Simulation summary

When interstitial Mo (Mo_i) diffusion in tantalum mononitride (TaN) (space group No. 189) is calculated with optB86b-vdW on r2SCAN geometries (remark: not checked against measurements; may not be converged with the cell's size; a lower path may be missing), the highest saddle-point energy along the Mo diffusion path relative to bulk Mo is 11.11 eV. When interstitial Zn (Zn_i) diffusion in tantalum metal (Ta) (space group No. 136) is calculated with PBEsol on r2SCAN geometries (remark: not checked against measurements), the highest saddle-point energy along the Zn diffusion path relative to bulk Zn is 3.70 eV. When interstitial Cr (Cr_i) diffusion in niobium metal (Nb) (space group No. 229) is calculated with PBEsol on r2SCAN geometries (remark: not checked against measurements), the highest saddle-point energy along the Cr diffusion path relative to bulk Cr is 3.29 eV.